We ran HSE on the (100) surface plane of tetragonal Mg2AgGaSe4 (#121) (8.9 Å film) and found that its calculated band gap is 1.96 eV.